Computed values

## a Si dangling bond (backed by one Ge, one O and one Si) near the interface of SiO2 on Si0.5Ge0.5(001) strained to Si, 0.7 Å into the Si0.5Ge0.5 from interface 2, total charge +1, reaction: Si-H → bare Si + H in a nearby bond
HISS results
remark: one path at one site in one model; the same calculation in HSE06 missed its lab check
energy of the transition state relative to the neutral passivated site alone and a hole at the valence edge of Si0.5Ge0.5: 2.76 eV